Calculated properties

At the LDA level, WMoS2Se2 (space group Pm) (remark: doubtful: it includes the strain energy of another functional's geometry) shows an E_form of -0.9 eV/atom.